SrTiO3(001) (tetragonal, TiO2-terminated), bare before adsorption of 14.9 HCl per nm², cell area 1.21 nm² by r²SCAN+rVV10 (remark: a rebuilt layer, which a real surface needn't reach) -> ⟨q_Bader⟩ before modification, surface O sites taking up 1 added H -1.28 e, q_O from Bader analysis, averaged over surface O with 1 bonded added H, after modification -1.33 e, mean length of the intact back bonds to Sr, Ti before the modification (surface O bonded to 1 H of the added atoms) 2.464 Å, mean length of the intact back bonds to Sr, Ti after the modification (surface O bonded to 1 H of the added atoms) 2.434 Å